r2SCAN gives Ca4Po3Te (Pm-3m) (+1.2% biaxial strain in the (001) plane) a ρ of 5.424 g/cm3, an average nearest-neighbor distance of 3.237 Å, a shortest Ca–X distance (X in the first shell) of 3.237 Å, a maximum first-shell Ca–neighbour separation r_max of 3.289 Å and an εzz (z normal to the (001) plane) of -0.397 %. r2SCAN predicts that Sr2CuInO3S (P4/nmm) (+1.6% biaxial strain in the (001) plane) has a total energy per atom referenced to zero strain of 4.685 meV atom⁻¹ and an average of the two in-plane principal stresses (tension taken as positive) of 2.832 GPa. r2SCAN predicts that CsAuTeSe2 (C2/c) has an electron band mass of 0.40 m_e. PBEsol predicts that Sr2PdPtSb2 (Pc) (remark: without LO-TO splitting) has a highest optical phonon frequency at Γ of 202 cm⁻¹. HSE06 gives NaGaSnS4 (I-4) a theoretical electronic band gap of 3.48 eV. HSE06+D3(BJ) predicts that SnS2 (R-3m) has an atomic volume of 21.8 Å³ per atom. PBEsol gives PtSO4 (I-4) (remark: doubtful: two programs disagree under PBEsol) a lattice contribution to the c-axis thermal conductivity at 300 K of 5.055 W/m·K. r2SCAN gives Cu2HgGeSe2Te2 (Fmm2) (-0.8% biaxial strain in the (010) plane) a maximum first-shell Te–neighbour separation r_max of 2.790 Å and an εzz (z normal to the (010) plane) of 0.618 %.